DFT results

r2SCAN run on orthorhombic Ga₃Al₂N₂Sb₃ [Imm2, no. 44] finished: density of states within about 0.2 eV of the Fermi energy = 0.137 states/eV per atom
PBEsol run on hexagonal ordered Hg₀.₅Zn₀.₅ [P6̄m2, no. 187] (remark: without LO-TO splitting) finished: maximum zone-center phonon frequency (no LO-TO splitting) = 161 cm^-1
HSE06 run on w-InN finished: calculated band gap E_g = 0.7 eV; vs expt.: band gap 0.69 eV (wurtzite, 298 K)
PBEsol run on rhombohedral Li₁₆TaNbP₈O [R3, no. 146] finished: electron effective mass m* = 0.62 m₀
PBE0@PBE run on SnS₂, atomically thin sheet finished: calculated band gap E_g = 3.2 eV
PBE+D3(BJ) run on rhombohedral BiSb₃Te₆ [R3m, no. 160], -3.6% strain along the [11̄00] axis, no transverse cell relaxation finished: strain energy = 11.04 meV per atom, axial stress under uniaxial loading (tensile positive) = -3.167 GPa
PBEsol run on HfWO5 [Pm] finished: electron effective mass m* = 0.62 m₀
MACE-MPA-0 (machine-learned potential) run on trigonal ordered Cd₀.₅Zn₀.₅S₀.₇₅Te₀.₂₅ [P3m1, no. 156] finished: enthalpy of formation = -0.6 eV atom⁻¹
r2SCAN run on orthorhombic Sr₂RuO₂S₂ [Imm2, no. 44], -1% biaxial strain parallel to (001) finished: cell volume per atom = 18 Å³ per atom
PBEsol run on rhombohedral Ti₄CrC₅ [R3̄m, no. 166], -1.5% biaxial strain parallel to (0001), zero out-of-plane strain finished: magnetic moment per atom = 0.0 Bohr magnetons per atom
r2SCAN run on monoclinic ordered Ta₀.₅Nb₀.₅Mo₂P₃ [Cm, no. 8], -4.5% biaxial strain parallel to (100) finished: calculated band gap E_g = 0.0 eV
LDA run on monoclinic ZrS₂ [P2₁/c, no. 14] finished: total energy with respect to the Fm3̄m structure = -230.8 meV per atom
PET-OMat-S (machine-learned potential) run on orthorhombic ordered CuAl₀.₅Ga₀.₅O₂ [Imm2, no. 44], +0.5% biaxial strain parallel to (001) finished: cell volume per atom = 11 Å³ per atom
HSEsol run on trigonal HgPbSe₂ [P3m1, no. 156] finished: calculated lowest direct band-gap energy E_dir = 1.245 eV
LDA run on Ag5NiSn2 [Pmm2], +2.4% uniaxial strain along [001] (remark: doubtful) finished: strain energy = 2.667 meV per atom
SevenNet-l3i5+D3(BJ) (machine-learned potential) run on NaMgBO3 [C2/c] finished: enthalpy of formation = -2.5 eV atom⁻¹